Simulation summary

W(110) (clean surface), reaction Hf(NMe2)4 → C8H23HfN4* + H* (by C-H scission; Hf(NMe2)4 = tetrakis(dimethylamido)hafnium) at a full inhibitor layer of (3-aminopropyl)triethoxysilane (bound by APTES → SiC7H18NO2* + C2H5O*; 1.3 per nm²), less one molecule per cell,, lateral cell area: 1.48 nm²; r2SCAN+rVV10 (remark: an unconfirmed saddle); d(C–H) of the reacting pair at the TS 1.51 Å; d(H–W) of the reacting pair at the TS 1.82 Å; d(C–W) of the reacting pair at the TS 2.32 Å
amorphous HfO2 surface with an OH density of 6.7 nm⁻², reaction C2H6ClOSi* + H* → C2H7ClOSi at a full inhibitor layer of dichlorodimethylsilane (bound by SiMe2Cl2 + H* → SiC2H6Cl* + HCl; 3.3 per nm²), lateral cell area: 1.19 nm²; transition-state theory on ωB97M-V//r2SCAN+rVV10 (remark: r2SCAN+rVV10 missed its lab check on layers' densities and losses; one patch of a glass that a learned potential made; the loss may only thin the layer; the saddle may be that of another motion); log10 of the net rate per site in s⁻¹ at 150 °C, ignoring competing reactions -0.2; log10 of the net rate per site in s⁻¹ at 250 °C, ignoring competing reactions 3.5; log10 of the net rate per site in s⁻¹ at 350 °C, ignoring competing reactions 6.0; log10 of the net rate per site in s⁻¹ at 450 °C, ignoring competing reactions 7.7
TiN(111), with a full layer of O in the places of the next N, and H on one O in three, carrying the product of O-H* + MoCp2H2 → O-MoH(C5H5)2* + H2, reaction MoH(C5H5)2* + H2 → MoH2(C5H5)2* + H* (with that H on an atom that held the fragment), 0.93 nm² cell, gas at 10 Pa; transition-state theory on optB88-vdW//r2SCAN+rVV10 (remark: not checked against measurements; a product has no bond to the surface, and might desorb; a structure isn't fully relaxed; other bonds change too; the precursor's own reaction is doubtful; the reference surface relaxed to a lower form); lg(k_rev/s⁻¹), T = 250 °C -8.6
bare Ru(0001), reaction Ru(tmm)(CO)3 → C7H5O3Ru* + H* (by C-H scission; Ru(tmm)(CO)3 = tricarbonyl(trimethylenemethane)ruthenium) at a full inhibitor layer of (dimethylamino)dimethyl(octyl)silane (bound by SiMe2(nOct)(NMe2) → SiC12H28N* + ½ H2; 1.9 per nm²), 1.57 nm² cell; r2SCAN+rVV10 (remark: an unconfirmed saddle); q_Bader of the reacting Ru atom at the transition state 0.11 e; q_Bader of the reacting C atom at the transition state -0.26 e; q_Bader of the reacting H atom at the transition state -0.05 e
Cu(111) (clean surface), reaction [C6H6N]* + AlEt3 → Et* + [C6H6N]AlEt2 (AlEt3 = triethylaluminium) at a full inhibitor layer of aniline (bound by aniline → C6H6N* + ½ H2; 5.4 per nm²), less one molecule per cell,, surface cell area 1.48 nm², p = 10 Pa; transition-state theory on optB88-vdW//r2SCAN+rVV10 (remark: not checked against measurements; a lower path may exist; from a constrained structure, not a true saddle; with estimated vibrations); log10 of the rate constant from the adsorbed state in s⁻¹ at 250 °C -13.3
methylated amorphous SiO2 (a model of SiOCH), with 2.8 Si-CH3 and 1.4 OH per nm², reaction [C4H12NSi]* + Ru(cymene)(chd) → [C4H12NSi]Ru(cymene)* + chd (Ru(cymene)(chd) = (1,3-cyclohexadiene)(p-cymene)ruthenium) at a full inhibitor layer of bis(dimethylamino)dimethylsilane (bound by SiMe2(NMe2)2 + H* → SiC4H12N* + C2H7N; 0.7 per nm²), 1.45 nm² cell, gas at 10 Pa; transition-state theory on rev-vdW-DF2//r2SCAN+rVV10 (remark: not checked against measurements; from a constrained structure, not a true saddle; one patch of a glass that a learned potential made; the products lie above the transition state; the slab may have a lower form; the top may be a constrained point on the way into the layer; with estimated vibrations); log10 of the net rate per site in s⁻¹ at 150 °C, ignoring competing reactions -23.9; log10 of the net rate per site in s⁻¹ at 250 °C, ignoring competing reactions -19.3; log10 of the net rate per site in s⁻¹ at 350 °C, ignoring competing reactions -16.5
Si(100)-(2×1), with one H on each dimer atom, reaction Si-H* + Mo(NtBu)2(NMe2)2 → Si-NMe2* + MoH(NtBu)2(NMe2) (Mo(NtBu)2(NMe2)2 = bis(tert-butylimido)bis(dimethylamido)molybdenum), 2.36 nm² cell; HSE06-D3(BJ)//r2SCAN+rVV10 (remark: not checked against measurements); ΔE_rxn (separated reactants → adsorbed products) -0.67 eV; overall energy change of reaction from isolated reactants to isolated products -0.03 eV; ΔE_des (gaseous product) 0.64 eV
amorphous WO3 with 4.1 OH per nm² (a model of tungsten's native oxide), reaction C6H11O* + H2 → C6H12O + H* at a full inhibitor layer of 3-hexyne (bound by hexyne + H* → C6H11*; 2.7 per nm²), 1.46 nm² cell, gas at 10 Pa; transition-state theory on HSE06-D3(BJ)//r2SCAN+rVV10 (remark: r2SCAN+rVV10 missed its lab check on layers' densities and losses; one patch of a glass that a learned potential made; the loss may only thin the layer); log10 of the net rate per site in s⁻¹ at 150 °C, ignoring competing reactions -24.4; log10 of the net rate per site in s⁻¹ at 250 °C, ignoring competing reactions -19.2; log10 of the net rate per site in s⁻¹ at 350 °C, ignoring competing reactions -15.7; log10 of the net rate per site in s⁻¹ at 450 °C, ignoring competing reactions -13.2